First-principles data

Boltzmann equation in r²SCAN run on CaGd2O4 in Fd-3m finished: share of the lattice thermal conductivity that is tunnelling between modes at 300 K by the Boltzmann equation in r2SCAN = 3.00 %, mean width of the phonons, as a share of their frequency, in r2SCAN at 300 K = 2.0 %
Boltzmann equation in r²SCAN+rVV10 run on CdIn4As4Se in R3m, #160 finished: share of the lattice thermal conductivity that is tunnelling between modes at 300 K by the Boltzmann equation in r2SCAN = 1.40 %, ratio of the best direction's lattice thermal conductivity to the worst's at 300 K by the Boltzmann equation in r2SCAN = 1.31, lattice thermal conductivity in its worst direction at 300 K by the Boltzmann equation in r2SCAN = 7.99 W/(m K), mean width of the phonons, as a share of their frequency, at 300 K by the Boltzmann equation in r2SCAN = 1.38 %, mean lattice thermal conductivity in r2SCAN with dispersion forces at 300 K = 9.65 W/(m K)
Boltzmann equation in r²SCAN run on Cu2CdGeTe2S2 in C2, #5 finished: share of the lattice thermal conductivity that is tunnelling between modes at 300 K by the Boltzmann equation in r2SCAN = 2.06 %, ratio of the best direction's lattice thermal conductivity to the worst's at 300 K by the Boltzmann equation in r2SCAN = 1.14, lattice thermal conductivity in its worst direction at 300 K by the Boltzmann equation in r2SCAN = 3.45 W/(m K), mean width of the phonons, as a share of their frequency, at 300 K by the Boltzmann equation in r2SCAN = 2.38 %, mean lattice thermal conductivity in r2SCAN at 300 K = 3.75 W/(m K)
Boltzmann equation in r²SCAN run on Sn2MoO6 in P42/mnm finished: share of the lattice thermal conductivity that is tunnelling between modes at 300 K by the Boltzmann equation in r2SCAN = 3.64 %, mean width of the phonons, as a share of their frequency, at 300 K by the Boltzmann equation in r2SCAN = 1.33 %
Boltzmann equation in r²SCAN run on CsPrCdTe3 in Cmcm, #63 finished: share of the lattice thermal conductivity that is tunnelling between modes at 300 K by the Boltzmann equation in r2SCAN = 10.83 %, ratio of the best direction's lattice thermal conductivity to the worst's at 300 K by the Boltzmann equation in r2SCAN = 3.83, lattice thermal conductivity in its worst direction at 300 K by the Boltzmann equation in r2SCAN = 0.27 W/(m K), mean width of the phonons, as a share of their frequency, at 300 K by the Boltzmann equation in r2SCAN = 3.09 %, mean lattice thermal conductivity in r2SCAN at 300 K = 0.651 W/(m K)
Boltzmann equation in r²SCAN run on Ag2CdGeS4 in Pna2_1, #33 finished: share of the lattice thermal conductivity that is tunnelling between modes at 300 K by the Boltzmann equation in r2SCAN = 31.67 %, ratio of the best direction's lattice thermal conductivity to the worst's at 300 K by the Boltzmann equation in r2SCAN = 1.18, lattice thermal conductivity in its worst direction at 300 K by the Boltzmann equation in r2SCAN = 0.45 W/(m K), mean width of the phonons, as a share of their frequency, at 300 K by the Boltzmann equation in r2SCAN = 5.51 %, mean lattice thermal conductivity at 300 K by the Boltzmann equation in r2SCAN = 0.49 W/(m K)
Boltzmann equation in r²SCAN+rVV10 run on Ac3InS6 in Cmc21 finished: share of the lattice thermal conductivity that is tunnelling between modes at 300 K by the Boltzmann equation in r2SCAN = 4.04 %, ratio of the lattice thermal conductivity in r2SCAN with dispersion forces at 300 K in the best direction to that in the worst = 1.47, lattice thermal conductivity in r2SCAN with dispersion forces at 300 K in the worst direction = 2.85 W/(m K), mean width of the phonons, as a share of their frequency, in r2SCAN with dispersion forces at 300 K = 1.4 %, mean lattice thermal conductivity at 300 K by the Boltzmann equation in r2SCAN = 3.40 W/(m K)
Boltzmann equation in r²SCAN run on tricalcium aluminate in I4/mmm, #139 finished: share of the lattice thermal conductivity that is tunnelling between modes at 300 K by the Boltzmann equation in r2SCAN = 10.89 %, ratio of the best direction's lattice thermal conductivity to the worst's at 300 K by the Boltzmann equation in r2SCAN = 1.81, lattice thermal conductivity in its worst direction at 300 K by the Boltzmann equation in r2SCAN = 4.68 W/(m K), mean width of the phonons, as a share of their frequency, at 300 K by the Boltzmann equation in r2SCAN = 2.65 %, mean lattice thermal conductivity in r2SCAN at 300 K = 7.2 W/(m K)
Boltzmann equation in r²SCAN+rVV10 run on CuZn2GaTe4 in I-42m finished: share of the lattice thermal conductivity that is tunnelling between modes at 300 K by the Boltzmann equation in r2SCAN = 1.07 %, ratio of the best direction's lattice thermal conductivity to the worst's at 300 K by the Boltzmann equation in r2SCAN = 1.01, lattice thermal conductivity in its worst direction at 300 K by the Boltzmann equation in r2SCAN = 12.98 W/(m K), mean width of the phonons, as a share of their frequency, at 300 K by the Boltzmann equation in r2SCAN = 1.00 %, mean lattice thermal conductivity at 300 K by the Boltzmann equation in r2SCAN = 13.06 W/(m K)
Boltzmann equation in r²SCAN run on LiSrSb in Pnma finished: share of the lattice thermal conductivity that is tunnelling between modes at 300 K by the Boltzmann equation in r2SCAN = 4.00 %, ratio of the best direction's lattice thermal conductivity to the worst's at 300 K by the Boltzmann equation in r2SCAN = 1.66, lattice thermal conductivity in its worst direction at 300 K by the Boltzmann equation in r2SCAN = 2.37 W/(m K), mean width of the phonons, as a share of their frequency, at 300 K by the Boltzmann equation in r2SCAN = 2.10 %, mean lattice thermal conductivity at 300 K by the Boltzmann equation in r2SCAN = 3.03 W/(m K)
Boltzmann equation in r²SCAN run on Pt2Sc2O7 in Fd-3m, #227 finished: share of the lattice thermal conductivity that is tunnelling between modes at 300 K by the Boltzmann equation in r2SCAN = 3.00 %, ratio of the best direction's lattice thermal conductivity to the worst's at 300 K by the Boltzmann equation in r2SCAN = 1.00, lattice thermal conductivity in its worst direction at 300 K by the Boltzmann equation in r2SCAN = 16.65 W/(m K), mean width of the phonons, as a share of their frequency, in r2SCAN at 300 K = 1.9 %, mean lattice thermal conductivity in r2SCAN at 300 K = 16.65 W/(m K)
Boltzmann equation in r²SCAN run on ScGaO3 in P6_3cm, #185 finished: share of the lattice thermal conductivity that is tunnelling between modes at 300 K by the Boltzmann equation in r2SCAN = 6.24 %, ratio of the best direction's lattice thermal conductivity to the worst's at 300 K by the Boltzmann equation in r2SCAN = 1.04, lattice thermal conductivity in its worst direction at 300 K by the Boltzmann equation in r2SCAN = 12.85 W/(m K), mean width of the phonons, as a share of their frequency, at 300 K by the Boltzmann equation in r2SCAN = 1.74 %, mean lattice thermal conductivity in r2SCAN at 300 K = 13.0 W/(m K)